Cs6AuH4 (Cmcm, no. 63) was studied in r²SCAN+rVV10, where its states at the Fermi level per eV per atom of its element (Au 5d) equals 0.005 and its states at the Fermi level per eV per atom of its element (H 1s) equals 0.039.
ordered La3PtSe1.5S0.5 (C2/m, no. 12) was studied in r²SCAN+rVV10, where its states at the Fermi level per eV per atom of its element (La 5d) equals 0.98, its states at the Fermi level per eV per atom of its element (La 4f) equals 0.11, its states at the Fermi level per eV per atom of its element (Pt 5d) equals 0.12, its states at the Fermi level per eV per atom of its element (Se 4p) equals 0.085 and its states at the Fermi level per eV per atom of its element (S 3p) equals 0.060.
Within r2SCAN, Zr6ON (P-31c, no. 163) is found to have a states at the Fermi level per eV per atom of its element (Zr 4d) of 0.79, a states at the Fermi level per eV per atom of its element (O 2p) of 0.041 and a states at the Fermi level per eV per atom of its element (N 2p) of 0.077.
Within r2SCAN, Ti5Ta2Nb2 (P-1, no. 2) is found to have a states at the Fermi level per eV per atom of its element (Ti 3d) of 1.26, a states at the Fermi level per eV per atom of its element (Ta 5d) of 0.84 and a states at the Fermi level per eV per atom of its element (Nb 4d) of 0.89.
Y2Au2In (P4/mbm, no. 127) was studied in r2SCAN, where its states at the Fermi level per eV per atom of its element (Y 4d) equals 0.90, its states at the Fermi level per eV per atom of its element (Au 5d) equals 0.069, its states at the Fermi level per eV per atom of its element (In 5s) equals 0.037 and its states at the Fermi level per eV per atom of its element (In 5p) equals 0.47.
Within r2SCAN, MgNi3In2 (P6/mmm, no. 191) is found to have a states at the Fermi level per eV per atom of its element (Ni 3d) of 0.46, a states at the Fermi level per eV per atom of its element (In 5s) of 0.037 and a states at the Fermi level per eV per atom of its element (In 5p) of 0.42.
Hf2AuB2 (Cmmm, no. 65) was studied in r2SCAN, where its states at the Fermi level per eV per atom of its element (Hf 5d) equals 0.61, its states at the Fermi level per eV per atom of its element (Au 5d) equals 0.14 and its states at the Fermi level per eV per atom of its element (B 2p) equals 0.12.
Within r2SCAN, CaMn5P3 (Cmcm, no. 63) is found to have a states at the Fermi level per eV per atom of its element (Ca 3d) of 0.22, a states at the Fermi level per eV per atom of its element (Mn 3d) of 0.56 and a states at the Fermi level per eV per atom of its element (P 3p) of 0.16.
V6Mo5Mn (Immm, no. 71) was studied in r2SCAN, where its states at the Fermi level per eV per atom of its element (V 3d) equals 0.58, its states at the Fermi level per eV per atom of its element (Mo 4d) equals 0.43 and its states at the Fermi level per eV per atom of its element (Mn 3d) equals 0.61.
Within r2SCAN, Ca2Ni2Si (Immm, no. 71) is found to have a states at the Fermi level per eV per atom of its element (Ca 3d) of 0.30, a states at the Fermi level per eV per atom of its element (Ni 3d) of 0.48 and a states at the Fermi level per eV per atom of its element (Si 3p) of 0.67.
La2RhZnIn (P2_1/m, no. 11) was studied in r2SCAN, where its states at the Fermi level per eV per atom of its element (La 5d) equals 0.55, its states at the Fermi level per eV per atom of its element (La 4f) equals 0.068, its states at the Fermi level per eV per atom of its element (Rh 4d) equals 0.23, its states at the Fermi level per eV per atom of its element (Zn 3d) equals 0.009, its states at the Fermi level per eV per atom of its element (In 5s) equals 0.013 and its states at the Fermi level per eV per atom of its element (In 5p) equals 0.52.
Within r2SCAN, Y2ScPdO (P4/mmm, no. 123) is found to have a states at the Fermi level per eV per atom of its element (Y 4d) of 0.68, a states at the Fermi level per eV per atom of its element (Sc 3d) of 0.83, a states at the Fermi level per eV per atom of its element (Pd 4d) of 0.23 and a states at the Fermi level per eV per atom of its element (O 2p) of 0.018.
Sr2Ni17 (R-3m, no. 166) was studied in r2SCAN, where its states at the Fermi level per eV per atom of its element (Sr 4d) equals 0.17 and its states at the Fermi level per eV per atom of its element (Ni 3d) equals 0.95.
Within r2SCAN, Ta4Fe7Ge6 (Im-3m, no. 229) is found to have a states at the Fermi level per eV per atom of its element (Ta 5d) of 0.44, a states at the Fermi level per eV per atom of its element (Fe 3d) of 0.58, a states at the Fermi level per eV per atom of its element (Ge 4s) of 0.009 and a states at the Fermi level per eV per atom of its element (Ge 4p) of 0.12.
Within r2SCAN, Mg3Au4Al4 (Immm, no. 71) is found to have a states at the Fermi level per eV per atom of its element (Au 5d) of 0.061 and a states at the Fermi level per eV per atom of its element (Al 3p) of 0.43.
Ca5MgAu6 (Immm, no. 71) was studied in r2SCAN, where its states at the Fermi level per eV per atom of its element (Ca 3d) equals 0.66 and its states at the Fermi level per eV per atom of its element (Au 5d) equals 0.044.